Computed values

r²SCAN gives an O atom (bonded to 2 In and 1 Zn; 3.01 Å from the defect) at an O vacancy (charge 0; the missing O was bonded to 2 In and 1 Zn; nearest metals In at 1.7 Å, Zn at 2.0 Å, In at 2.2 Å, In at 3.1 Å and Zn at 3.8 Å) in amorphous In-Zn oxide (In:Zn = 1:1) (remark: such values missed their lab check; a learned potential made the glass; the sign means little, as η is near 1) a quadrupole coupling C_Q of ¹⁷O of -4.54 MHz and a field-gradient asymmetry η of 0.90.

r²SCAN predicts that an O atom (bonded to 1 In and 2 Ga; 3.18 Å from the defect) at an O vacancy (charge +2; the missing O was bonded to 1 In, 1 Ga and 2 Zn; nearest metals Ga at 2.2 Å, In at 2.4 Å, Zn at 2.7 Å, Zn at 2.9 Å and Ga at 3.3 Å) in a-InGaZnO<sub>4</sub> model prepared by cooling at 270 K/ps (remark: such values missed their lab check; a learned potential made the glass) has a quadrupole coupling C_Q of ¹⁷O of 5.26 MHz and a field-gradient asymmetry η of 0.32.

HSE06 on r2SCAN geometries gives an O atom (bonded to 1 In, 1 Ga and 1 Zn; 3.43 Å from the defect) at interstitial H (charge -1; as H on metal; nearest metals Ga at 1.6 Å, In at 2.4 Å, Zn at 2.9 Å, Ga at 2.9 Å and Ga at 3.0 Å) in amorphous In-Ga-Zn-O (In:Ga:Zn = 1:3:6) (remark: such values missed their lab check; a learned potential made the glass; usually not the lowest form at this charge) a quadrupole coupling C_Q of ¹⁷O of 5.90 MHz.

r²SCAN predicts that an O atom (bonded to 3 Ga and 1 Zn; 2.78 Å from the defect) at an O vacancy (charge +2; the missing O was bonded to 3 Ga; nearest metals Ga at 2.0 Å, Ga at 2.1 Å, Ga at 2.2 Å, Zn at 2.7 Å and Zn at 3.1 Å) in amorphous In-Ga-Zn-O (In:Ga:Zn = 1:2:1) (remark: such values missed their lab check; a learned potential made the glass) has a quadrupole coupling C_Q of ¹⁷O of 2.18 MHz and a field-gradient asymmetry η of 0.41.

r²SCAN predicts that an O atom (bonded to 2 In and 1 Ga; 3.75 Å from the defect) at an O vacancy holding one H (charge -1; as H on metal; the missing O was bonded to 2 In and 2 Zn; nearest metals In at 1.7 Å, Zn at 1.9 Å, Zn at 2.0 Å, Zn at 2.6 Å and Zn at 3.3 Å) in amorphous In-Ga-Zn-O (In:Ga:Zn = 1:1:2) (remark: such values missed their lab check; a learned potential made the glass; it may ionize in a larger cell; metals trap two of the electrons, and in HSE06 such forms are almost never as stable as charge +1; includes a lasting rearrangement of the glass) has a quadrupole coupling C_Q of ¹⁷O of 3.60 MHz and a field-gradient asymmetry η of 0.56.

HSE06 on r2SCAN geometries predicts that an O atom (bonded to 1 In and 2 Zn; 3.77 Å from the defect) at an O vacancy (charge 0; the missing O was bonded to 2 In and 2 Zn; nearest metals Zn at 1.5 Å, In at 1.9 Å, In at 2.4 Å, Zn at 2.6 Å and Zn at 3.0 Å) in amorphous indium zinc oxide with an atomic In:Zn ratio of 1:3 (remark: such values missed their lab check; a learned potential made the glass; it may ionize in a larger cell; includes a lasting rearrangement of the glass) has a quadrupole coupling C_Q of ¹⁷O of 3.73 MHz.

LAK on r2SCAN geometries predicts that an O atom (bonded to 2 In and 1 Ga; 3.23 Å from the defect) at an O vacancy (charge +2; the missing O was bonded to 1 In and 2 Ga; nearest metals Ga at 2.2 Å, In at 2.3 Å, Ga at 2.4 Å, Ga at 3.4 Å and Zn at 3.5 Å) in amorphous In-Ga-Zn oxide (In:Ga:Zn = 2:3:1) (remark: such values missed their lab check; a learned potential made the glass) has a quadrupole coupling C_Q of ¹⁷O of 4.34 MHz.

LAK on r2SCAN geometries gives an O atom (bonded to 3 In and 1 Zn at 2.04 to 2.20 Å) in amorphous In-Ga-Zn-O (In:Ga:Zn = 4:2:3) (quenched structure 1, no defects) (remark: such values missed their lab check; a learned potential made the glass; the sign means little, as η is near 1) a quadrupole coupling C_Q of ¹⁷O of 2.15 MHz.

LAK on r2SCAN geometries predicts that an O atom (bonded to 3 Ga; 2.17 Å from the defect) at an O vacancy holding one H (charge +1; as H on metal; the missing O was bonded to 4 Ga; nearest metals Ga at 1.8 Å, Ga at 2.1 Å, Ga at 2.2 Å, Ga at 2.3 Å and Ga at 3.4 Å) in Ga<sub>2</sub>O<sub>3</sub> in the amorphous state (remark: such values missed their lab check; a learned potential made the glass) has a quadrupole coupling C_Q of ¹⁷O of 4.86 MHz.

LAK on r2SCAN geometries predicts that an O atom (bonded to 2 In and 1 Ga at 1.86 to 2.12 Å) (the lower in coupling of 2 such) in amorphous In-Ga oxide (In:Ga = 2:1) (defect-free, quenched sample 2) (remark: such values missed their lab check; a learned potential made the glass) has a quadrupole coupling C_Q of ¹⁷O of 2.80 MHz.

LAK on r2SCAN geometries predicts that an O atom (bonded to 3 In and 1 Zn; 3.88 Å from the defect) at an O vacancy (charge +2; the missing O was bonded to 1 Ga and 3 Zn; nearest metals Ga at 1.8 Å, Zn at 2.0 Å, Zn at 2.2 Å, Zn at 2.7 Å and In at 3.6 Å) in amorphous In-Ga-Zn-O (In:Ga:Zn = 2:1:2) (remark: such values missed their lab check; a learned potential made the glass) has a quadrupole coupling C_Q of ¹⁷O of 1.95 MHz.

HSE06 on r2SCAN geometries gives an O atom (bonded to 1 In and 2 Ga; 3.72 Å from the defect) at an O vacancy (charge 0; the missing O was bonded to 3 Ga; nearest metals Ga at 1.4 Å, Ga at 1.5 Å, Ga at 2.3 Å, Ga at 2.7 Å and Ga at 3.4 Å) in amorphous indium gallium oxide with an atomic In:Ga ratio of 1:5 (remark: such values missed their lab check; a learned potential made the glass; includes a lasting rearrangement of the glass) a quadrupole coupling C_Q of ¹⁷O of 5.05 MHz.

r²SCAN gives an O atom (bonded to 3 In at 2.07 to 2.12 Å) in amorphous In-Ga-Zn-O (In:Ga:Zn = 2:2:1) (quenched structure 2, no defects) (remark: such values missed their lab check; a learned potential made the glass) a quadrupole coupling C_Q of ¹⁷O of 2.71 MHz and a field-gradient asymmetry η of 0.28.

r²SCAN predicts that an O atom (bonded to 2 Ga and 1 Zn; 3.38 Å from the defect) at an O vacancy (charge +2; the missing O was bonded to 1 In, 1 Ga and 1 Zn; nearest metals Zn at 2.4 Å, In at 2.5 Å, Ga at 2.8 Å, Zn at 3.1 Å and Zn at 3.3 Å) in amorphous In-Ga-Zn oxide (In:Ga:Zn = 1:3:2) (remark: such values missed their lab check; a learned potential made the glass) has a quadrupole coupling C_Q of ¹⁷O of 3.99 MHz and a field-gradient asymmetry η of 0.53.

r2SCAN with semicore states predicts that an O atom (bonded to 4 In at 2.16 to 2.29 Å) in amorphous In-Ga-Zn oxide (In:Ga:Zn = 10:1:1) (defect-free, quenched sample 2) (remark: such values missed their lab check; a learned potential made the glass) has a quadrupole coupling C_Q of ¹⁷O of -3.36 MHz.

LAK on r2SCAN geometries gives an O atom (bonded to 1 In, 1 Ga and 1 Zn; to 2 In, 1 Ga and 1 Zn without the defect; 3.49 Å from the defect) at interstitial H (charge +1; as a hydroxyl; nearest metals Zn at 2.3 Å, Zn at 2.3 Å, In at 2.6 Å, Ga at 2.8 Å and In at 3.0 Å) in amorphous In-Ga-Zn-O (In:Ga:Zn = 2:1:1) (remark: such values missed their lab check; a learned potential made the glass; the sign means little, as η is near 1) a quadrupole coupling C_Q of ¹⁷O of -3.88 MHz.

LAK on r2SCAN geometries predicts that an O atom (bonded to 4 In; 3.88 Å from the defect) at interstitial H (charge -1; as a hydroxyl; nearest metals Ga at 2.5 Å, Zn at 2.7 Å, In at 2.7 Å, Zn at 3.1 Å and In at 3.2 Å) in amorphous In-Ga-Zn-O (In:Ga:Zn = 4:1:1) (remark: such values missed their lab check; a learned potential made the glass; it may ionize in a larger cell; metals trap two of the electrons, and in HSE06 such forms are almost never as stable as charge +1) has a quadrupole coupling C_Q of ¹⁷O of 2.86 MHz.

r²SCAN gives an O atom (bonded to 1 In and 2 Ga at 1.89 to 2.03 Å) in amorphous indium gallium oxide with an atomic In:Ga ratio of 1:1 (quenched structure 3, no defects) (remark: such values missed their lab check; a learned potential made the glass) a quadrupole coupling C_Q of ¹⁷O of 6.33 MHz and a field-gradient asymmetry η of 0.38.

HSE06 on r2SCAN geometries predicts that an O atom (bonded to 4 In at 2.14 to 2.31 Å) in amorphous In-Ga-Zn-O (In:Ga:Zn = 3:1:2) (quenched structure 1, no defects) (remark: such values missed their lab check; a learned potential made the glass; the sign means little, as η is near 1) has a quadrupole coupling C_Q of ¹⁷O of 2.53 MHz.

HSE06 on r2SCAN geometries gives an O atom (bonded to 3 In at 2.00 to 2.16 Å) (the higher in coupling of 2 such) in amorphous In-Ga-Zn oxide (In:Ga:Zn = 3:2:1) (defect-free, quenched sample 1) (remark: such values missed their lab check; a learned potential made the glass) a quadrupole coupling C_Q of ¹⁷O of 5.56 MHz.

r2SCAN with semicore states gives an O atom (bonded to 2 Ga and 1 Zn at 1.84 to 2.06 Å) in amorphous gallium zinc oxide with an atomic Ga:Zn ratio of 1:1 (quenched structure 2, no defects) (remark: such values missed their lab check; a learned potential made the glass) a quadrupole coupling C_Q of ¹⁷O of -3.10 MHz.

r²SCAN gives an O atom (bonded to 1 Ga and 3 Zn; 2.90 Å from the defect) at interstitial H (charge -1; as H on metal; nearest metals Zn at 1.7 Å, Zn at 2.0 Å, Zn at 2.2 Å, Zn at 3.0 Å and Ga at 3.2 Å) in amorphous Ga-Zn oxide (Ga:Zn = 1:5) (remark: such values missed their lab check; a learned potential made the glass; usually not the lowest form at this charge) a quadrupole coupling C_Q of ¹⁷O of 2.20 MHz and a field-gradient asymmetry η of 0.75.

LAK on r2SCAN geometries predicts that an O atom (bonded to 3 In and 1 Zn; 3.31 Å from the defect) at interstitial H (charge +1; as a hydroxyl; nearest metals Zn at 2.3 Å, In at 2.4 Å, In at 2.5 Å, Zn at 2.6 Å and In at 3.0 Å) in amorphous In-Ga-Zn-O (In:Ga:Zn = 5:1:6) (remark: such values missed their lab check; a learned potential made the glass) has a quadrupole coupling C_Q of ¹⁷O of -3.41 MHz.

HSE06 on r2SCAN geometries predicts that an O atom (bonded to 2 In and 2 Zn; to 2 In and 1 Zn without the defect; 3.25 Å from the defect) at an O vacancy holding one H (charge -1; as H on metal; the missing O was bonded to 2 In and 1 Zn; nearest metals In at 1.6 Å, In at 2.1 Å, In at 2.2 Å, Zn at 2.6 Å and Zn at 3.1 Å) in amorphous In-Ga-Zn-O (In:Ga:Zn = 3:1:1) (remark: such values missed their lab check; a learned potential made the glass; it may ionize in a larger cell; metals trap two of the electrons, and in HSE06 such forms are almost never as stable as charge +1) has a quadrupole coupling C_Q of ¹⁷O of 2.23 MHz.